DFT results

Within LDA, a sheet of ZrAsBr (-1.2% uniaxial strain in its plane, at right angles to a shortest lattice vector) (remark: doubtful) is found to have a CBM depth below vacuum of 3.8 eV.
Within PBE, a 2D sheet of Bi₃SbS₆ (remark: doubtful) is found to have a CBM depth below vacuum of 5.4 eV.
A sheet of MoW3S2Se6 (+1.5% biaxial strain in its plane) was studied in PBE (remark: doubtful), where its CBM depth below vacuum equals 3.8 eV.
A 2D sheet of MoSe₂ (same cell size and shape as NbSe₂) was studied in PBEsol, where its CBM depth below vacuum equals 4.4 eV.
A 2D sheet of PbTe (same cell size and shape as SnTe) was studied in PBEsol, where its CBM depth below vacuum equals 3.3 eV.
Within PBEsol, a 2D sheet of VSeTe (ε = +3% along the shortest lattice translation, zero transverse strain) is found to have a CBM depth below vacuum of 5.2 eV.
A sheet of BiSbSeTe2 was studied in PBE (remark: doubtful), where its CBM depth below vacuum equals 4.5 eV.
Within revPBE, a 2D sheet of ZrNCl (biaxial strain ε∥ = -1.2%) is found to have a CBM depth below vacuum of 4.3 eV.
A sheet of V2S3Se (on the lattice of Mo2S3Se) was studied in r2SCAN (remark: doubtful), where its CBM depth below vacuum equals 5.5 eV.
Within PBE, a 2D sheet of HfZrS₄ is found to have a CBM depth below vacuum of 5.2 eV.
Within HSE06+D4, a 2D sheet of BiInTe₃ (remark: doubtful) is found to have a CBM depth below vacuum of 4.5 eV.
A 2D sheet of Mg₂SiSe₆S was studied in HSE06 (remark: doubtful), where its CBM depth below vacuum equals 4.5 eV.